Task: estimate the r2SCAN+rVV10//rev-vdW-DF2 result for dissociation of adsorbed SiH3CH3 into adsorbed CH3 and SiH3 on the Si-terminated (112) surface of tetragonal MoSi2 carrying 6.5 Br atoms per nm² (slab area 1.24 × 10⁻¹⁴ cm² per cell) (remark: the same calculation in rev-vdW-DF2 missed its lab check on clean surfaces' barriers; the surface itself rearranges; the layer rearranges into a higher form than its reference, and a lower one may exist; the layer has a lower arrangement that the search missed).
Answer: activation energy of the reverse reaction from the separately adsorbed products 2.70 eV

Q: What does r2SCAN+rVV10//rev-vdW-DF2 give for the elementary step SiH3Cl* → SiH3* + Cl* on TaSi2(10-12) (Si termination) with N(CH3)2 pre-adsorbed at 3.9 per nm² (slab area 1.53 × 10⁻¹⁴ cm² per cell) (remark: the same calculation in rev-vdW-DF2 missed its lab check on clean surfaces' barriers; the surface itself rearranges; the layer rearranges into a higher form than its reference, and a lower one may exist)?
A: The activation energy of the reverse reaction from the separately adsorbed products is 1.67 eV.

Q: What does optB88-vdW//rev-vdW-DF2 give for SiH2Cl2* → SiHCl2* + H* on Br-precovered, Si-terminated Mo3Si(110) (7.4 Br/nm²) (slab area 1.35 × 10⁻¹⁴ cm² per cell) (remark: the same calculation in rev-vdW-DF2 missed its lab check on clean surfaces' barriers; an adsorbed state may be short-lived; the saddle has no imaginary mode on a rigid slab; the layer rearranges into a higher form than its reference, and a lower one may exist)?
A: The activation energy of the reverse reaction from the separately adsorbed products is 0.22 eV.

Task: estimate the r2SCAN+rVV10//rev-vdW-DF2 result for the elementary step *SiH2Cl2 → *SiH2Cl + *Cl on Si-terminated C54-TiSi2(111) in the presence of 1.7 preadsorbed C6H6 per nm² (slab area 1.82 × 10⁻¹⁴ cm² per cell) (remark: the same calculation in rev-vdW-DF2 missed its lab check on clean surfaces' barriers; the saddle has no imaginary mode on a rigid slab).
Answer: activation energy of the reverse reaction from the separately adsorbed products 0.62 eV and ETS relative to the gas-phase reactant -0.36 eV

Task: estimate the optB88-vdW//rev-vdW-DF2 result for N2H4* dissociation to NH2NH* + H* on F/Mo(321) with 10.8 F atoms/nm² (slab area 1.11 × 10⁻¹⁴ cm² per cell) (remark: the same calculation in rev-vdW-DF2 missed its lab check on clean surfaces' barriers).
Answer: activation energy of the reverse reaction from the separately adsorbed products 1.17 eV and change in transition-state energy from the clean surface, with both energies relative to the gas 0.71 eV

Q: What does RPBE//rev-vdW-DF2 give for Si2H6* → SiH3SiH2* + H* on Ru(10-15) with 2.4 Me-amd per nm² (1.69 nm² cell, Me-amd: N,N'-dimethylacetamidinate) (remark: an adsorbate has partly split; an adsorbed state may be short-lived)?
A: The activation energy of the reverse reaction from the separately adsorbed products is 0.39 eV.

Task: estimate the RPBE//rev-vdW-DF2 result for the reaction SiH4* → SiH3* + H* on Si-terminated CoSi2(111) precovered with 6.3 CH2CHCH2 per nm² (1.12 nm² cell) (remark: the surface itself rearranges; the layer rearranges into a higher form than its reference, and a lower one may exist; the barrier may be too high, as the path starts above the reactants' lowest state; the search may have missed a lower arrangement of the layer; the barrier may be too low, as DFT didn't follow the whole path).
Answer: activation energy of the reverse reaction from the separately adsorbed products 1.93 eV

Q: What does r2SCAN+rVV10//rev-vdW-DF2 give for the reaction Si2H6* → SiH3SiH2* + H* on Si-terminated tetragonal WSi2(112) precovered with 4.8 CH3 per nm² (1.24 nm² cell) (remark: the same calculation in rev-vdW-DF2 missed its lab check on clean surfaces' barriers; the layer rearranges into a higher form than its reference, and a lower one may exist)?
A: The activation energy of the reverse reaction from the separately adsorbed products is 0.67 eV.

Task: estimate the rev-vdW-DF2 result for the reaction CH3CHCH2* → CH2CHCH2* + H* on Al/Rh-terminated RhAl(110) precovered with 5.9 Al(CH3) per nm² (1.01 nm² cell) (remark: this method missed its lab check on clean surfaces' barriers; the surface itself rearranges; an adsorbed state may be short-lived; the layer rearranges into a higher form than its reference, and a lower one may exist).
Answer: activation energy of the reverse reaction from the separately adsorbed products 1.30 eV

Task: estimate the optB88-vdW//rev-vdW-DF2 result for the reaction SiHCl3* → SiHCl2* + Cl* on Ni-terminated δ-Ni2Si(100) (axes b < a < c) precovered with 2.9 PF3 per nm² (slab area 1.05 × 10⁻¹⁴ cm² per cell) (remark: the same calculation in rev-vdW-DF2 missed its lab check on clean surfaces' barriers; the layer rearranges into a higher form than its reference, and a lower one may exist).
Answer: activation energy of the reverse reaction from the separately adsorbed products 1.03 eV, ETS relative to the gas-phase reactant -0.86 eV and change in transition-state energy from the clean surface, with both energies relative to the gas 0.37 eV

Q: What does rev-vdW-DF2 give for the reaction SiH2I2* → SiHI2* + H* on Co/Si-terminated CoSi(100) precovered with 3.4 CO per nm² (1.17 nm² cell) (remark: this method missed its lab check on clean surfaces' barriers)?
A: The activation energy of the reverse reaction from the separately adsorbed products is 0.25 eV and the ETS relative to the gas-phase reactant is -2.12 eV.

Task: estimate the r2SCAN+rVV10//rev-vdW-DF2 result for SiH3CH3* → CH3* + SiH3* on the (111) face of NiSi, Ni/Si-terminated, with 1.3 iPr-amd nm⁻² preadsorbed (1.54 nm² cell, iPr-amd: N,N'-diisopropylacetamidinate) (remark: the same calculation in rev-vdW-DF2 missed its lab check on clean surfaces' barriers; only an estimate, as no saddle converged).
Answer: activation energy of the reverse reaction from the separately adsorbed products 2.20 eV and ETS relative to the gas-phase reactant 0.64 eV

Q: What does RPBE//rev-vdW-DF2 give for loss of H from SiH2Cl2* giving SiHCl2* + H* on Si-terminated MnP-type RhSi(011), axes b < a < c, pre-dosed with 12.6 Si per nm² (slab area 1.58 × 10⁻¹⁴ cm² per cell) (remark: the search may have missed a lower arrangement of the layer)?
A: The activation energy of the reverse reaction from the separately adsorbed products is 1.34 eV and the ETS relative to the gas-phase reactant is 0.84 eV.

Task: estimate the rev-vdW-DF2 result for the reaction cyclo[C(CHCH2)CHCHCHCH]* → cyclo[C(CCH2)CHCHCHCH]* + H* on Ru/Si-terminated CsCl-type RuSi(110) precovered with 14.4 Si per nm² (slab area 0.97 × 10⁻¹⁴ cm² per cell) (remark: this method missed its lab check on clean surfaces' barriers; the surface itself rearranges; the barrier may be too high, as the path starts above the reactants' lowest state; the layer rearranges into a higher form than its reference, and a lower one may exist).
Answer: activation energy of the reverse reaction from the separately adsorbed products 1.29 eV

Q: What does r2SCAN+rVV10//rev-vdW-DF2 give for CuI(ads) → Cu(ads) + I(ads) on Al-terminated θ-CuAl2(001) with 6.2 co-adsorbed C2H5 per nm² present beforehand (slab area 1.46 × 10⁻¹⁴ cm² per cell) (remark: the same calculation in rev-vdW-DF2 missed its lab check on clean surfaces' barriers; the surface itself rearranges; the layer rearranges into a lower form than its reference; an adsorbed atom has sunk below the surface; the layer has a lower arrangement that the search missed; the barrier may be too high, as the path starts above the reactants' lowest state; the saddle has no imaginary mode on a rigid slab)?
A: The activation energy of the reverse reaction from the separately adsorbed products is 0.93 eV.

Q: What does rev-vdW-DF2 give for the elementary step SiH2Cl2* → SiH2Cl* + Cl* on NbSi2(10-12) (Si termination) with N(CH3)2 pre-adsorbed at 3.9 per nm² (slab area 1.53 × 10⁻¹⁴ cm² per cell) (remark: this method missed its lab check on clean surfaces' barriers; the surface itself rearranges; the barrier may be far too high, as the path may not begin at the reactant's lowest pose; the layer rearranges into a higher form than its reference, and a lower one may exist; getting through the layer probably has a higher barrier; the saddle is mainly another motion than the bond's breaking; further bonds break past the saddle)?
A: The activation energy of the reverse reaction from the separately adsorbed products is 1.38 eV.

Q: What does RPBE//rev-vdW-DF2 give for the elementary step N2O* → N2* + O* on O-covered Ir(111) with 9.7 preadsorbed O atoms per nm² (slab area 1.03 × 10⁻¹⁴ cm² per cell) (remark: the layer rearranges into a higher form than its reference, and a lower one may exist; the search may have missed a lower arrangement of the layer)?
A: The activation energy of the reverse reaction from the separately adsorbed products is 2.06 eV and the ETS relative to the gas-phase reactant is 1.49 eV.

Task: estimate the RPBE//rev-vdW-DF2 result for HCOOH* → HCO* + OH* on the Rh(111) surface with 1.9 (Cp) nm⁻² preadsorbed (slab area 1.57 × 10⁻¹⁴ cm² per cell).
Answer: activation energy of the reverse reaction from the separately adsorbed products 0.49 eV

Task: estimate the rev-vdW-DF2 result for the reaction NH* → H* + N* on Al/Co-terminated CoAl(110) precovered with 6.6 Al(CH3) per nm² (slab area 0.91 × 10⁻¹⁴ cm² per cell) (remark: this method missed its lab check on clean surfaces' barriers; the barrier may be too high, as the path starts above the reactants' lowest state; the layer rearranges into a higher form than its reference, and a lower one may exist).
Answer: activation energy of the reverse reaction from the separately adsorbed products 1.50 eV and change in transition-state energy from the clean surface, with both energies relative to the gas 1.09 eV